First-principles data

Within r2SCAN+U, Co2As2O7 (Cm) is found to have a formation energy of -1.42 eV per atom.
Within GGA-PBE, FeMn$_2$Sn$_3$ (Cmmm) is found to have a formation energy of -0.01 eV per atom.
Within r2SCAN+U, Mn$_2$O$_6$RhTi (P1) is found to have a formation energy of -2.12 eV per atom.
Within r2SCAN+U, F$_{18}$V$_5$ (P$\bar{3}$1m) is found to have a formation energy of -3.04 eV per atom.
F$_6$ReV (P4/mmm) was studied in r2SCAN+U, where its formation energy equals -2.53 eV per atom.
calcium metatantalate (CaTa$_2$O$_6$) (P2/c) was studied in r²SCAN, where its formation energy equals -3.25 eV per atom.
ScTiSi2 (Pbcm) was studied in r²SCAN, where its formation energy equals -0.80 eV per atom.
Within GGA-PBEsol, Pb$_2$Pd (I4/mcm) is found to have a formation energy of -0.21 eV per atom.